Computed values

With HISS, we obtain for RbKMoCl₄Br₂ (C2) (+2.4% [001] uniaxial strain) a net spin moment of 0.22 μB/atom.
Calculations on Co₃CuNi₄ (Cm) (+1.5% equibiaxial strain in (001)) with PBEsol yield a net spin moment of 0.92 μB/atom.
With OFR2, we obtain for CoIn₂ (Fm3̄m) (lattice parameters set to PdIn₂ values) a net spin moment of 0.04 μB/atom.
Calculations on Cu₇Fe (Fm3̄m) with PBEsol+SOC (remark: not the ground state) yield a net spin moment of 0.31 μB/atom.
Calculations on Sc₃FeSe₆ (R3̄) with HLE17 yield a net spin moment of 0.50 μB/atom.
Calculations on Na₂Li₂MoO₄ (C2/m) with N12 yield a net spin moment of 0.22 μB/atom.
With PBEsol, we obtain for CuZnP₂O₇ (C2/c) a net spin moment of 0.09 μB/atom.
Calculations on HfTi₂Cr₂N₅ (R3m) with r²SCAN yield a net spin moment of 0.45 μB/atom.
Calculations on Mn₆RuPd (Pm3̄) with r²SCAN+rVV10 (remark: not the ground state; doubtful) yield a net spin moment of 2.79 μB/atom.
Calculations on alpha-O (C2/m) (-4.5% biaxial strain in the (100) plane, other dimensions held) with rVV10 yield a net spin moment of 1.00 μB/atom.
Calculations on Mn₂C (Pnnm) (parallel spins) with LDA yield a net spin moment of 0.00 μB/atom.
Calculations on HfZr2CrN4 (C2) (on the lattice of HfZr2TiN4) with PBEsol yield a net spin moment of 0.30 μB/atom.
Calculations on TaRuNi₄ (F4̄3m) with HSE06 yield a net spin moment of 0.56 μB/atom.
With LDA, we obtain for Mn₃Fe₂Pt (P3m1) (remark: not the ground state) a net spin moment of 2.47 μB/atom.
Calculations on CrSiO₃ (Pmma) (parallel spins) with SCAN0 yield a net spin moment of 0.80 μB/atom.
Calculations on VMnIr₂ (P4/mmm) with WC yield a net spin moment of 0.38 μB/atom.